Calculated properties

TASK predicts that interstitial oxygen near the interface between amorphous Al2O3 and the underlying amorphous InGaZn4O7 (depth of 0.1 Å in amorphous Al2O3 from interface 1, 2 O neighbor(s) in charge state +2, 2 Al and 3 Zn neighbor(s) in charge state -2) (remark: one site in one model; a metastable level in HSE06; the glass itself may hold the carrier; not converged with the cell's size; its depth differs with its charge; the same calculation in HSE06 missed its lab check) has a transition level above valence band of amorphous InGaZn4O7 (+2/+1) of 0.32 eV.